LDA gives a two-dimensional crystal of SiBiTe₃ (space group P3̄1m) (number of layers: 1) an electron affinity of 4.02 eV.
LDA gives a two-dimensional crystal of As₂SSe₂ (space group R3̄m) (2L) an electron affinity of 4.83 eV.
r2SCAN+D3(BJ) predicts that HfS₂(001) surface (space group Fd3̄m) (12.8 Å thick) has an electron affinity of 5.15 eV.
HISS gives CuSiAsS(112̄0) surface (space group R3m) (9.4 Å thick) an electron affinity of 4.77 eV.
HSE06+D3(BJ) gives a sheet of Nb3TeI7 (space group P3m1) (2 layers) (remark: doubtful) an electron affinity of 3.83 eV.
HISS gives a sheet of Sb2S3 (space group P21/c) (1 layer) an electron affinity of 3.27 eV.
PBEsol+D3 predicts that a two-dimensional crystal of BiCuSeTe has an electron affinity of 4.74 eV.
PBEsol predicts that a (110) film of K2Li2SnTe4 (about 9 Å thick (on the ordered crystal's own axes), with Se for the outermost Te) has an electron affinity of 3.97 eV.